Computed values

Task: estimate the r²SCAN result for Ca2PdGe3 (P6/mmm).
Answer: E$_{form}$ -0.75 eV per atom

Q: What does r2SCAN+U give for V$_{3}$O$_{4}$F$_{2}$ (P$\bar{1}$)?
A: The E$_{form}$ is -2.72 eV per atom.

Q: What does r2SCAN+rVV10 give for Rb$_{2}$SnTeS$_{5}$ (Cmc2$_{1}$)?
A: The E$_{form}$ is -0.73 eV per atom.

Q: What does r²SCAN give for Mg$_{3}$Cu$_{2}$Ga$_{4}$ (C2/m)?
A: The E$_{form}$ is -0.15 eV per atom.